1. monoclinic Bi2Sr2O5 (#14), Zn(Bi) defect, 1 of 8 replaced: HSE06 (remark: doubtful: a missing or small moment may come from starting with too little spin, or none) calculated max. energy gap near E_F 2.865 eV, calculated occupied-unoccupied gap 0.000 eV